Simulation summary

With B3LYP-D4/C-PCM with 12 explicit outer waters, we obtain for the [Ru(CH₃O₃S)(H₂O)₅]2+ cation in aqueous media (octahedral, doublet, ligand bound by 1 sulfuryl O; ligand, in any protonation state: methanesulfonate) a mean bond length from Ru to the ligand's sulfuryl O of 2.036 Å, a mean bond length ⟨Ru–Ow⟩ of 2.060 Å, a no. of H-bonds donated to outer H₂O of 9 and a number of solute–outer water hydrogen bonds with the solute as acceptor of 3.